Computed values

| Compound | Space group | Case | Functional | Work function [eV] |
|---|---|---|---|---|
| CaPt2AlGe | P4/nmm | (100) surface, 8.2 Å film | DFT-HSE06 | 3.90 |